compound, space group, system, method, remark, low-field Hall coefficient R_0 for H ∥ a at T = 295 K [×10⁻¹⁰ m³/C], weak-field ordinary Hall coefficient at 295 K with the magnetic field along the b axis [×10⁻¹⁰ m³/C], "ordinary Hall coefficient R_0 in the low-field limit (T = 295 K, H ∥ c, negative for electrons) [×10⁻¹⁰ m³/C]", direction-averaged ordinary low-field Hall coefficient R_H at 295 K (negative for electrons) [×10⁻¹⁰ m³/C]
Sc3Ni4Ge4, "Immm, orthorhombic", "r2SCAN-relaxed structure, a < b < c", r2SCAN + SOC + Boltzmann transport with a constant mean free path, the same calculation in r2SCAN missed its lab check, 1.25, 1.83, 0.787, 1.29
LaRhZn, "Pnma, orthorhombic", "r²SCAN geometry, b < a < c setting", PBEsol + Boltzmann transport with a constant relaxation time, the same calculation in r2SCAN missed its lab check on Hall coefficients for a constant mean free path; a component's sign depends on the scattering that is assumed; so anisotropic that a polycrystal's value can lie far from the mean, -6.65, -5.02, 0.643, -3.67
Li2BaSi, "Pmmn, orthorhombic", "r²SCAN meta-GGA geometry, axes labelled b, c, a from longest to shortest", PBEsol + Boltzmann transport with a constant mean free path, the same calculation in r2SCAN missed its lab check; the mean Hall coefficient's sign depends on the scattering that is assumed; so anisotropic that a polycrystal's value can lie far from the mean, -65.9, -53.8, 88.4, -10.4
AuGa, "Pnma, orthorhombic", "r²SCAN geometry, b < a < c setting", r2SCAN + Boltzmann transport with a constant mean free path, "this method missed its lab check; the bands' parts of the mean Hall coefficient nearly cancel, so unequal scattering could change even its sign; so anisotropic that a polycrystal's value can lie far from the mean", 0.630, -0.909, -0.311, -0.197